Calculated properties

| crystal | symmetry | functional | remark | result | expt. |
|---|---|---|---|---|---|
| Nd2O2S | P-3m1 | DFT-r2SCAN | - | κ_lat along the a axis at 300 K from the phonon Boltzmann equation in r2SCAN 15.62 W/mK; phonon thermal conductivity along b at 300 K from r²SCAN Boltzmann transport calculations 15.62 W/mK; lattice thermal conductivity κL in the c direction at 300 K from the phonon BTE with the r2SCAN functional 10.92 W/mK; Λ at κ_cum/κL = 0.5 (r2SCAN phonon BTE, 300 K) 74.3 nm; directionally averaged lattice thermal conductivity κl at 300 K for a monoisotopic composition (Peierls–Boltzmann equation, r2SCAN) 14.42 W/mK; four-phonon scattering fraction for heat-carrying modes at 300 K from the Boltzmann transport equation with r2SCAN 4.0 % | - |
| Nb3NaO8 | No. 14 | DFT-r2SCAN | - | κ_lat along the a axis at 300 K from the phonon Boltzmann equation in r2SCAN 2.72 W/mK; phonon thermal conductivity along b at 300 K from r²SCAN Boltzmann transport calculations 4.19 W/mK; lattice thermal conductivity κL in the c direction at 300 K from the phonon BTE with the r2SCAN functional 2.42 W/mK; Λ at κ_cum/κL = 0.5 (r2SCAN phonon BTE, 300 K) 27.1 nm; directionally averaged lattice thermal conductivity κl at 300 K for a monoisotopic composition (Peierls–Boltzmann equation, r2SCAN) 3.08 W/mK; four-phonon scattering fraction for heat-carrying modes at 300 K from the Boltzmann transport equation with r2SCAN 4.9 % | - |
| langasite-type TaFe3Ba3Si2O14 | - | DFT-r2SCAN | without scattering by spins | κ_lat along the a axis at 300 K from the phonon Boltzmann equation in r2SCAN 1.72 W/mK; phonon thermal conductivity along b at 300 K from r²SCAN Boltzmann transport calculations 1.72 W/mK; lattice thermal conductivity κL in the c direction at 300 K from the phonon BTE with the r2SCAN functional 2.77 W/mK; directionally averaged lattice thermal conductivity κl at 300 K for a monoisotopic composition (Peierls–Boltzmann equation, r2SCAN) 2.08 W/mK; largest eigenvalue of κ_lat (r2SCAN, phonon BTE, T = 300 K) 2.77 W/mK | - |
| ZrS2 | No. 164 | r2SCAN+rVV10 | - | κ_lat along the a axis at 300 K from the phonon Boltzmann equation in r2SCAN 16.70 W/mK; phonon thermal conductivity along b at 300 K from r²SCAN Boltzmann transport calculations 16.70 W/mK; lattice thermal conductivity κL in the c direction at 300 K from the phonon BTE with the r2SCAN functional 3.46 W/mK; Λ at κ_cum/κL = 0.5 (r2SCAN phonon BTE, 300 K) 77.8 nm; directionally averaged lattice thermal conductivity κl at 300 K for a monoisotopic composition (Peierls–Boltzmann equation, r2SCAN) 12.46 W/mK; four-phonon scattering fraction for heat-carrying modes at 300 K from the Boltzmann transport equation with r2SCAN 6.7 % | thermal conductivity 2.22 W/(m K) |